First-principles data

| Formula | Space group | System | Method | Remark | me* [m_0] | measured |
|---|---|---|---|---|---|---|
| orthorhombic HfGe2SiO8 | #25 | - | PBE+D3(BJ) | - | 0.36 | - |
| Mg5Zn3S8 | R3m | at 10 GPa | PBE | - | 0.41 | - |
| HfTi3O8 | Immm | +1.5% biaxial strain in the (001) plane | GLLB-SC | doubtful | 1.39 | - |
| rhombohedral Li2NbBiO6 | #146 | - | PW91 | - | 0.65 | - |
| Ga3P2As | P3m1 | - | LDA | - | 0.08 | - |
| orthorhombic Hf2ZrGeO8 | #65 | - | PBEsol | - | 0.68 | - |
| orthorhombic ordered AlAs0.75Sb0.25 | #38 | - | PBE+D3 | - | 0.13 | - |
| hexagonal silicon(IV) oxide (SiO2) | #180 | - | PBE+D3 | - | 0.53 | SiO2 (amorphous): electron mass 0.5 m_e (film, tunnelling effective mass, thermally grown thin oxide, Fowler-Nordheim tunnelling) |